DFT results

| Crystal | Space group | System | Functional | Remark | Work function φ [eV] | measured |
|---|---|---|---|---|---|---|
| ZrTa3Ga2(110) slab | Fmm2, no. 42 | 6.7 Å film | BEEF-vdW | - | 4.17 | - |
| CoO2 | - | Ni substituting for Co in a sheet, 1 in 12 | r2SCAN+rVV10 | - | 8.04 | - |
| Hf2MoPd | Fm-3m | (110) surface, 4.6 Å film | LDA | - | 4.38 | - |
| Sc5S2(110) slab | C2/c, no. 15 | 11.0 Å film | HSE | - | 3.22 | - |
| 1T-cobalt diselenide | - | nanosheet, 2 layers | HSE | - | 6.11 | - |
| LaPt(110) slab | Fm-3m, no. 225 | 12.6 Å film | r²SCAN | - | 3.12 | - |
| MgPt2In | - | slab model of the (100) surface, about 8 Å thick ({110} on the underlying tetragonal axes), with Cd for the outermost In | MS-PBEl | - | 4.17 | - |
| KRuO3(10-11) slab | R-3m, no. 166 | 17.9 Å film | GGA-PBEsol | - | 3.27 | - |
| YCu4Zn2(100) slab | I4/mmm, no. 139 | 6.4 Å film | r²SCAN | - | 4.17 | - |
| Au2Ag7Ga2(010) slab | C2/m, no. 12 | 8.0 Å film | vdW-DF-C09 | - | 4.29 | - |
| Mo3Re2S7Te3 | Cm | sheet, 2 layers | SOGGA | doubtful | 4.99 | - |
| MoSi2 (moly disilicide) | Pnma, no. 62 | (001) slab, 12.5 Å film | LDA | - | 4.03 | MoSi2 (I4/mmm): work function = 4.73 eV |
| YAuAgIn | - | slab model of the (110) surface, about 10 Å thick, with Pd for the outermost Ag | GGA-PBEsol | - | 3.64 | - |
| LaRhP(110) slab | I4_1md, no. 109 | 5.8 Å film | GGA-PBEsol | - | 3.41 | - |
| Fe8Si(101) slab | I4/mmm, no. 139 | 9.3 Å film | GGA-PBEsol | - | 4.33 | - |
| NiAu | - | slab model of the (001) surface, about 14 Å thick, with Ag for the outermost Au | MS0 | doubtful | 4.23 | - |
| Ba2NiO4 | I4/mmm | (001) surface, 6.4 Å film | WC | - | 2.52 | - |
| ZrRh5Al4(110) slab | P4/mmm, no. 123 | 8.4 Å film | vdW-DF3-opt1 | - | 4.65 | - |
| CoAu3Al6(11-20) slab | P3m1, no. 156 | 6.3 Å film | r²SCAN | - | 4.69 | - |
| Pd3In2Sb | - | slab model of the (110) surface, about 12 Å thick (on the ordered crystal's own axes), with Tl for the outermost In | GGA-PBEsol | - | 4.41 | - |
| Zr2In(11-20) slab | P6_3/mmc, no. 194 | 10.0 Å film | LDA | - | 4.31 | - |
| Ag2WSe4 | - | vanadium on the W site in a sheet, 1 in 4 | BEEF-vdW | - | 5.61 | - |
| Mg3MnO4(100) slab | I4/mmm, no. 139 | 10.6 Å film | BEEF-vdW | not the ground state | 2.46 | - |
| CoNiGe2(010) slab | Pmn2_1, no. 31 | 15.9 Å film | AM05 | - | 4.44 | - |